SrPbGeO<sub>5</sub> (P-1), temperature: 300 by r2SCAN -> c-axis lattice thermal conductivity at 300 K from the Boltzmann transport equation with r2SCAN 1.39 W m⁻¹ K⁻¹
NaNb<sub>3</sub>O<sub>8</sub> (P2<sub>1</sub>/c) by HSE06, of the electrons alone, at long wavelengths -> birefringence δ 0.091, index of refraction 2.123
TmAgW<sub>2</sub>O<sub>8</sub> (I-4) by HSE06 (remark: 4f levels left out) -> calculated E<sub>gap</sub> 3.98 eV
Nb<sub>2</sub>In<sub>4</sub>C<sub>5</sub> (R-3m) by r2SCAN -> shear modulus 49 GPa, Young's modulus E 130 GPa